First-principles data

With DFT-r2SCAN, we obtain for a Ga atom (bonded to 4 O; to 5 O without the defect; 2.40 Å from the defect) at an O vacancy (charge 0; the missing O was bonded to 1 In and 2 Ga; nearest metals Ga at 1.5 Å, In at 1.9 Å, Ga at 2.4 Å, Ga at 2.7 Å and Ga at 3.5 Å) in In-Ga-O in the amorphous phase (In:Ga at. ratio 3:1) (remark: not checked against measurements; a learned potential made the glass; with the core hole its sign may differ) an initial-state gallium 1s core-electron binding energy minus its mean value in the film without defects of 0.37 eV and a Ga 1s binding energy shift without final-state effects, relative to the same atom in the absence of the defect of 0.40 eV.

Calculations on C$_{2}$H$_{6}$* on Al-terminated Al$_{3}$Ta(110) with RPBE//rev-vdW-DF2 (remark: the same calculation in rev-vdW-DF2 missed its lab check) yield a chemisorption or physisorption energy (negative if bound) of 0.08 eV and a formation energy ΔE$_{f}$ with respect to gaseous CH$_{4}$ and H$_{2}$ of 0.91 eV.

With r2SCAN+rVV10, we obtain for TiCl4 adsorbed on clean (110) facet of Mo (surface cell area 1.12 nm²) (remark: the adsorbed molecule has a nearly broken bond) a nearest-neighbour distance from the molecule's Ti to surface Mo of 2.65 angstrom, a nearest-neighbour distance from the molecule's Cl to surface Mo of 2.50 angstrom, a relative lengthening of the molecule's most elongated Ti-Cl bond upon adsorption of 23 % and a Q$_{Bader}$(adsorbate) of -1.25 e.

With DFT-HSE06, we obtain for lanthanum ditelluride (No. 28) (r2SCAN cell and atomic positions, with c > a > b) (remark: without dispersion, so weakly bound layers or chains may lie too far apart; its Fermi surface is small, so slight doping could change this greatly) a Sharvin conductance per unit area through the (001) plane of 0.00226 ×10¹⁵ S/m², a Sharvin conductance per unit area through the (100) plane of 0.0115 ×10¹⁵ S/m², a Sharvin conductance per unit area through the (010) plane of 0.00835 ×10¹⁵ S/m², a Sharvin conductance per unit area through the (110) plane of 0.00820 ×10¹⁵ S/m², a Sharvin conductance per unit area through the (101) plane of 0.00865 ×10¹⁵ S/m² and a Sharvin conductance per unit area through the (011) plane of 0.00765 ×10¹⁵ S/m².

Calculations on Cu on W's site in amorphous W50Si20N30 (mean over sites) with DFT-r2SCAN (remark: not checked against measurements; a learned potential made the glass; the glass settled further at some sites; sites were chosen for an easy hop of the host's atom) yield a ΔE‡ for the hop into a neighboring W vacancy of 0.39 eV.

With TASK, we obtain for interstitial H near the SiO$_{2}$/4H-SiC interfaces on both polar faces (4.7 Å into the 4H-SiC from interface 2, the C face, (000-1), of 4H-SiC against SiO2, bonded to 1 C + 1 Si at charge +1, bonded to 3 Si at charge -1) (remark: one site in one model; the same calculation in HSE06 missed its lab check) an effective U for charge state 0 of -1.45 eV.

Calculations on a Ga atom (neighbours O at 1.89, 1.90, 1.98 and 2.08 Å; H at 1.83 Å; nearest metal Zn at 2.87 Å; 1.76 Å from the defect) at an O vacancy holding one H (charge -1; as H on metal; the missing O was bonded to 2 In and 1 Ga; nearest metals Ga at 1.8 Å, In at 1.8 Å, In at 2.0 Å, Ga at 3.2 Å and Ga at 3.2 Å) in amorphous In-Ga-Zn oxide (In:Ga:Zn = 1:3:2) with HSE06 on r2SCAN geometries (remark: such values missed their lab check; a learned potential made the glass; it may ionize in a larger cell; metals trap two of the electrons, and in HSE06 such forms are almost never as stable as charge +1) yield a ⁷¹Ga C_Q of -13.2 MHz and an electric field gradient asymmetry parameter of 0.74.

With HSE06 on r2SCAN geometries (VASP), we obtain for substitutional Ge on the Ga sublattice at an anti-phase boundary on (110) in gallium monophosphide (No. 216) (after a lateral shift from the ideal structure, charge state +1) (remark: not checked against measurements; the reference site may not be converged) a ΔE$_{seg}$ (site adjacent to the fault plane, nearest position, negative = segregation favored) of -0.398 eV.

Calculations on the reaction Ge2H6(g) → GeH3* + GeH3* (dissociative adsorption; the two halves go to facing atoms of two dimer rows) at whichever two nearby dimer atoms give the lowest path (bare Ge and bare Ge) on clean Ge(001)-2×1 (2.56 nm² cell) with transition-state theory on r2SCAN+rVV10 (remark: this method missed its lab check on barriers) yield a log₁₀ of the rate of crossing the barrier from the gas, per free site, in s⁻¹, at p = 1 Torr and T = 300 °C of 1.1, a log₁₀ of the rate of crossing the barrier from the gas, per free site, in s⁻¹, at p = 1 Torr and T = 400 °C of 1.2, a log₁₀ of the rate of crossing the barrier from the gas, per free site, in s⁻¹, at p = 1 Torr and T = 500 °C of 1.2, a base-10 logarithm of the rate constant (s⁻¹) at 300 °C, with the adsorbed state as the initial state of 7.1, a base-10 logarithm of the rate constant (s⁻¹) at 400 °C, with the adsorbed state as the initial state of 7.9 and a base-10 logarithm of the rate constant (s⁻¹) at 500 °C, with the adsorbed state as the initial state of 8.4.

Calculations on a vacancy of In next to a vacancy of O in InGaZnO4 (P2/m) (with its cations ordered, on the In site with 6 O neighbours at a mean 2.19 Å and the O site with 3 In + 1 Zn neighbours at a mean 2.12 Å, net spin 1 μB at charge +2 and 2 μB at charge +1, in a metastable form at charge +1) with DFT-r2SCAN (remark: one charge is never the lowest (negative U); a lower electronic state was found; one charge would lose its carrier to a band; from an extrapolated curve; such values missed their lab check) yield a reorganisation energy λ for q = +1, starting at the q = +2 equilibrium geometry of 0.69 eV and an electron–phonon coupling strength (Huang–Rhys factor) in charge state +1, from the geometry of charge state +2 of 38.

With RPBE//rev-vdW-DF2, we obtain for the reaction CH3Cl* → CH3* + Cl* on Ru(0001) an activation barrier relative to the adsorbed reactant of 0.92 eV and a transition-state energy referenced to the vapour-phase reactant of 0.93 eV.

With rev-vdW-DF2//r2SCAN+rVV10, we obtain for the removal of one surface atom as GeH(g) on initially bare Si0.5Ge0.5(100), with buckled dimers (p(2×2)), after adsorbing 0.8 HF per nm² (1.23 nm² cell) (remark: not checked against measurements; an upper bound; one random arrangement of the alloy) a removal energy at the easiest site found, with any ligands taken from the surface of 4.88 eV.

Calculations on the reaction O-H* + MoCl5 → O-MoCl4* + HCl at a full inhibitor layer of butyltrihydroxysilane (bound by Si(nBu)(OH)3 + OH* → SiC4H11O3* + H2O; 3.6 per nm²) on a-Al$_{2}$O$_{3}$ slab with 7.2 surface OH per nm² (surface cell area 1.11 nm²) with r2SCAN+rVV10 (remark: an unconfirmed saddle; one patch of a glass that a learned potential made; the slab has a lower form) yield a QTAIM charge of the reacting H atom at the transition state of 0.52 e and a QTAIM charge of the reacting Cl atom at the transition state of -0.53 e.

With PBE0-D3(BJ), we obtain for gaseous [V(CF3)4]2 (remark: a ground state's spin is unsure) a dipole moment of 3.38 D, a HOMO level of -8.94 eV, a computed E$_{gap}$ (HOMO-LUMO) of 5.14 eV, a zero-point vibrational correction of 290.7 kJ/mol, a S°_298 of 899 J/(mol K) and an ω of the strongest IR band (harmonic) of 1277 1/cm.

Calculations on gaseous Ru(CO)(N2) (name: carbonyl(dinitrogen)ruthenium) with ωB97M-V//ωB97X-D3(BJ) yield a 2S+1 (ground state) of 3.

With RPBE + dilute-defect thermodynamics, we obtain for Al on the Au site (Al$_{\mathrm{Au}}$) in gold dialuminide (No. 225) (remark: not checked against measurements) a low-temperature effective formation energy at exact stoichiometry of 1.15 eV.